First-principles data

Within r2SCAN, the (10-14) face of CaZr(BO3)2 (calcium zirconium borate) [R-3, #148] (on: cation) (remark: with the H2O split) is found to have an E_ads(H2O) on a metal or metalloid ion of -1.51 eV and a cation-site adsorption energy of H2O relative to that of NH3 of -0.10 eV.
The (100) face of Ca3Ti2O7 [Cmc2_1, #36] was studied in r2SCAN (remark: with the H2O split), where its E_ads(H2O) on a metal or metalloid ion equals -1.58 eV and its cation-site adsorption energy of CO relative to that of H2O equals 1.28 eV.
The (010) face of ZrV3O9 [P-1, #2] (on: cation) was studied in r2SCAN+U, where its E_ads(H2O) on a metal or metalloid ion equals -1.28 eV, its E_ads(NH3) on a metal or metalloid ion equals -1.42 eV and its cation-site adsorption energy of H2O relative to that of NH3 equals 0.15 eV.
The (010) face of beta-distrontium silicate [P2_1/c, #14] (on: cation) was studied in r2SCAN (remark: with the H2O split), where its E_ads(H2O) on a metal or metalloid ion equals -1.42 eV and its cation-site adsorption energy of CO relative to that of H2O equals 1.13 eV.
The (010) face of PbFeV5O11 [Cmc2_1, #36] was studied in r2SCAN+U, where its E_ads(H2O) on a metal or metalloid ion equals -1.06 eV, its E_ads(CO) on a metal or metalloid ion equals -0.60 eV and its cation-site adsorption energy of CO relative to that of H2O equals 0.46 eV.
Within r2SCAN+U, the (0001) face of Cu3Co3Te2O12 [R-3, #148] (on: cation) is found to have an E_ads(H2O) on a metal or metalloid ion of -0.76 eV and an E_ads(NH3) on a metal or metalloid ion of -1.14 eV.
Within r2SCAN, the (001) surface of Ba2O(SO4) [C2/m] (remark: with the H2O split) is found to have an E_ads(H2O) on a metal or metalloid ion of -1.28 eV and a cation-site adsorption energy of H2O relative to that of NH3 of -0.62 eV.
The (0001) face of pyrophanite (manganese metatitanate) [R-3, #148] was studied in r2SCAN+U, where its E_ads(H2O) on a metal or metalloid ion equals -0.88 eV, its E_ads(CO) on a metal or metalloid ion equals -0.46 eV and its cation-site adsorption energy of CO relative to that of H2O equals 0.42 eV.
Within r2SCAN+U, the (010) face of VO (vanadium(II) oxide) [Pmmn, #59] is found to have an E_ads(H2O) on a metal or metalloid ion of -0.71 eV, an E_ads(NH3) on a metal or metalloid ion of -0.80 eV and a cation-site adsorption energy of H2O relative to that of NH3 of 0.08 eV.
The (010) surface of beta-VTeO4 [P21/c] was studied in r2SCAN+U, where its E_ads(H2O) on a metal or metalloid ion equals -0.74 eV, its E_ads(NH3) on a metal or metalloid ion equals -0.98 eV and its cation-site adsorption energy of H2O relative to that of NH3 equals 0.24 eV.
Within r2SCAN, the (001) face of ordered Cs0.5Li3.5P2O7 [P-1, #2] is found to have an E_ads(H2O) on a metal or metalloid ion of -0.89 eV, an E_ads(NH3) on a metal or metalloid ion of -0.65 eV and a cation-site adsorption energy of H2O relative to that of NH3 of -0.24 eV.
The (20-3) surface of Fe8O9 [P-1] was studied in r2SCAN+U, where its E_ads(H2O) on a metal or metalloid ion equals -0.93 eV and its E_ads(CO) on a metal or metalloid ion equals -0.38 eV.
Within r2SCAN, the (10-1) surface of brannerite-type CdV2O6 [C2/m] is found to have an E_ads(H2O) on a metal or metalloid ion of -0.69 eV, an E_ads(NH3) on a metal or metalloid ion of -0.91 eV and a cation-site adsorption energy of H2O relative to that of NH3 of 0.22 eV.
The (010) face of TiV3O9 [Cc, #9] was studied in r2SCAN+U, where its E_ads(H2O) on a metal or metalloid ion equals -1.18 eV, its E_ads(CO) on a metal or metalloid ion equals -0.76 eV and its cation-site adsorption energy of CO relative to that of H2O equals 0.42 eV.
The (010) face of Ba3ZnO4 [Pnma, #62] (on: cation) was studied in r2SCAN (remark: with the H2O split), where its E_ads(H2O) on a metal or metalloid ion equals -2.30 eV and its cation-site adsorption energy of CO relative to that of H2O equals 2.04 eV.
The (001) face of K2MgMoO2(PO4)2 [P1, #1] was studied in r2SCAN, where its E_ads(H2O) on a metal or metalloid ion equals -1.46 eV, its E_ads(NH3) on a metal or metalloid ion equals -1.38 eV and its cation-site adsorption energy of H2O relative to that of NH3 equals -0.08 eV.
The (0001) face of ilmenite-type CuVO3 [R-3, #148] was studied in r2SCAN, where its E_ads(H2O) on a metal or metalloid ion equals -0.68 eV, its E_ads(NH3) on a metal or metalloid ion equals -1.01 eV and its cation-site adsorption energy of H2O relative to that of NH3 equals 0.33 eV.
Within r2SCAN, the (100) surface of MgAl2O4 spinel [Fd-3m] is found to have an E_ads(H2O) on a metal or metalloid ion of -0.74 eV, an E_ads(NH3) on a metal or metalloid ion of -0.87 eV and a cation-site adsorption energy of H2O relative to that of NH3 of 0.13 eV.
Within r2SCAN, the (010) face of kappa-aluminium oxide (remark: with the H2O split) is found to have an E_ads(H2O) on a metal or metalloid ion of -2.42 eV and a cation-site adsorption energy of H2O relative to that of NH3 of -0.28 eV.
The (100) face of PbVO(P2O7) [P2_12_12_1, #19] was studied in r2SCAN+U, where its E_ads(H2O) on a metal or metalloid ion equals -0.82 eV, its E_ads(CO) on a metal or metalloid ion equals -0.20 eV and its cation-site adsorption energy of CO relative to that of H2O equals 0.62 eV.
The (001) face of HfV2O6 [C2/m, #12] was studied in r2SCAN+U, where its E_ads(H2O) on a metal or metalloid ion equals -0.70 eV, its E_ads(CO) on a metal or metalloid ion equals -0.56 eV and its cation-site adsorption energy of CO relative to that of H2O equals 0.13 eV.
The (110) face of NiAs2O4 [P4_2/mbc, #135] (on: cation, u: Ni 5) was studied in r2SCAN+U with 5 eV on Ni, where its E_ads(H2O) on a metal or metalloid ion equals -0.62 eV, its E_ads(NH3) on a metal or metalloid ion equals -0.81 eV and its cation-site adsorption energy of H2O relative to that of NH3 equals 0.19 eV.
The (100) face of orthorhombic SmVO3 was studied in r2SCAN+U (remark: with the H2O split), where its E_ads(H2O) on a metal or metalloid ion equals -1.98 eV.
The (100) face of GeVO4 [I4_1md, #109] was studied in r2SCAN+U (remark: with the H2O split), where its E_ads(H2O) on a metal or metalloid ion equals -1.18 eV and its cation-site adsorption energy of CO relative to that of H2O equals 0.61 eV.
Within r2SCAN+U, the (100) face of orthorhombic Ca3Mn2O7 [Cmc2_1, #36] (remark: with the H2O split) is found to have an E_ads(H2O) on a metal or metalloid ion of -1.26 eV and a cation-site adsorption energy of H2O relative to that of NH3 of -0.64 eV.
The (100) face of NaAgGa2O4 [I-4, #82] was studied in r2SCAN (remark: with the H2O split), where its E_ads(H2O) on a metal or metalloid ion equals -1.56 eV and its cation-site adsorption energy of CO relative to that of H2O equals 0.69 eV.
Within r2SCAN+U, the (100) face of LuVO3 perovskite (on: cation) (remark: with the H2O split) is found to have an E_ads(H2O) on a metal or metalloid ion of -2.31 eV.
The (0001) face of hexagonal perovskite Ba5Nb4O15 was studied in r2SCAN, where its E_ads(H2O) on a metal or metalloid ion equals -0.81 eV, its E_ads(CO) on a metal or metalloid ion equals -0.26 eV and its cation-site adsorption energy of CO relative to that of H2O equals 0.55 eV.
The (0001) face of delta-Lu4Hf3O12 was studied in r2SCAN, where its E_ads(H2O) on a metal or metalloid ion equals -0.94 eV, its E_ads(CO) on a metal or metalloid ion equals -0.43 eV and its cation-site adsorption energy of CO relative to that of H2O equals 0.51 eV.
The (001) surface of Rb2MgWO2(PO4)2 [P1] (on: cation) was studied in r2SCAN (remark: with the H2O split), where its E_ads(H2O) on a metal or metalloid ion equals -1.61 eV and its cation-site adsorption energy of H2O relative to that of NH3 equals -0.28 eV.
The (11-23) face of In3VO6 [R-3, #148] was studied in r2SCAN (remark: with the H2O split), where its E_ads(H2O) on a metal or metalloid ion equals -1.44 eV and its cation-site adsorption energy of H2O relative to that of NH3 equals -0.03 eV.
Within r2SCAN+U, the (100) face of CoAl2O4 (cobalt(II) aluminate) [Fd-3m, #227] (remark: with the H2O split) is found to have an E_ads(H2O) on a metal or metalloid ion of -1.23 eV and a cation-site adsorption energy of H2O relative to that of NH3 of 0.15 eV.